| Crystal | Space group | System | Functional | Remark | net magnetic moment of the simulation cell (spin only) [Bohr magnetons] | Largest atomic spin magnetic moment [Bohr magnetons] |
|---|---|---|---|---|---|---|
| RbNiBr3 | P6_3/mmc | neutral Va_Ni, 30 atoms per supercell | DD-PBE0 | not the ground state | 8 | 1.562 |